First-principles data

r²SCAN run on Ba2IrO6Zn (R-3m) finished: atomic volume = 13.8 Å³/atom
r2SCAN+rVV10 run on BiTe2 (P-1), without spin polarization finished: atomic volume = 34.7 Å³/atom